First-principles data

When trigonal NaLiCeF₆ [P3̄1c, No. 163] is calculated with DFT-r2SCAN, the Li quadrupolar coupling magnitude is 0.043 MHz, the highest ν_NQR(Li) is 0.022 MHz, the cerium electric field gradient (V_zz) is 18.9 ×10²¹ V/m², the EFG asymmetry parameter η at the Ce site is 0.00, the fluorine electric field gradient (V_zz) is 2.49 ×10²¹ V/m² and the EFG asymmetry parameter η at the F site is 0.94. We ran DFT-r2SCAN on tetragonal SrPt₂Zn₂ [I4/mmm, No. 139] and found that its Zn quadrupolar coupling magnitude is 9.33 MHz and its highest ν_NQR(Zn) is 2.80 MHz. We ran DFT-r2SCAN on tetragonal KLaZrO₄ [P4̄2₁m, No. 113] and found that its La quadrupolar coupling magnitude is 57.3 MHz, its highest ν_NQR(La) is 11.8 MHz, its zirconium electric field gradient (V_zz) is 3.92 ×10²¹ V/m², its EFG asymmetry parameter η at the Zr site is 0.31, its Zr quadrupolar coupling magnitude is 16.7 MHz and its highest ν_NQR(Zr) is 4.92 MHz. We ran r2SCAN+rVV10 on rhombohedral BiCrTe₂ [R3̄m, No. 166] and found that its Cr quadrupolar coupling magnitude is 3.16 MHz, its highest ν_NQR(Cr) is 1.58 MHz, its tellurium electric field gradient (V_zz) is 10.1 ×10²¹ V/m² and its EFG asymmetry parameter η at the Te site is 0.00. When L10 MnGa is calculated with DFT-r2SCAN, the Ga quadrupolar coupling magnitude is 16.5 MHz and the highest ν_NQR(Ga) is 8.26 MHz. When ZrCo6Ge6 [P6/mmm] is calculated with DFT-r2SCAN, the Co quadrupolar coupling magnitude is 10.9 MHz and the highest ν_NQR(Co) is 2.14 MHz. We ran DFT-r2SCAN on orthorhombic Li₂HgAlF₈ [Cmmm, No. 65] and found that its Al quadrupolar coupling magnitude is 6.76 MHz and its highest ν_NQR(Al) is 2.00 MHz. When orthorhombic BaCo(PO₄)F [P2₁2₁2₁, No. 19] is calculated with r2SCAN+U, the Co quadrupolar coupling magnitude is 87.0 MHz, the highest ν_NQR(Co) is 17.8 MHz, the phosphorus electric field gradient (V_zz) is -0.68 ×10²¹ V/m², the EFG asymmetry parameter η at the P site is 0.51, the fluorine electric field gradient (V_zz) is 4.19 ×10²¹ V/m² and the EFG asymmetry parameter η at the F site is 0.55. When KTl2SbCl6 [R3] is calculated with r2SCAN+rVV10, the Sb quadrupolar coupling magnitude is 30.8 MHz and the highest ν_NQR(Sb) is 9.23 MHz. We ran DFT-r2SCAN on trigonal Ba₆PtRu₂O₁₂Cl₂ [P3̄m1, No. 164] and found that its Cl quadrupolar coupling magnitude is 0.785 MHz and its highest ν_NQR(Cl) is 0.393 MHz. When ZrTiZn6 [P-6m2] is calculated with DFT-r2SCAN, the Ti quadrupolar coupling magnitude is 8.60 MHz and the highest ν_NQR(Ti) is 1.84 MHz. When orthorhombic Gd-123 is calculated with DFT-r2SCAN, the Gd quadrupolar coupling magnitude is 199 MHz and the highest ν_NQR(Gd) is 104 MHz. When tetragonal Ba₂Ag₂NiO₂Se₂ [I4/mmm, No. 139] is calculated with DFT-r2SCAN, the O quadrupolar coupling magnitude is 5.85 MHz, the highest ν_NQR(O) is 1.73 MHz, the selenium electric field gradient (V_zz) is 15.7 ×10²¹ V/m² and the EFG asymmetry parameter η at the Se site is 0.00. When MgHfIn2 [P4/mmm] is calculated with DFT-r2SCAN, the In quadrupolar coupling magnitude is 250 MHz and the highest ν_NQR(In) is 39.6 MHz. When trigonal Ba₃Ca₂Au₄Zn₂ [P3̄m1, No. 164] is calculated with DFT-r2SCAN, the Zn quadrupolar coupling magnitude is 23.5 MHz and the highest ν_NQR(Zn) is 7.06 MHz. When monoclinic Ba₆BiSb₂Br₃ [C2/m, No. 12] is calculated with r2SCAN+rVV10, the Sb quadrupolar coupling magnitude is 79.3 MHz and the highest ν_NQR(Sb) is 23.8 MHz.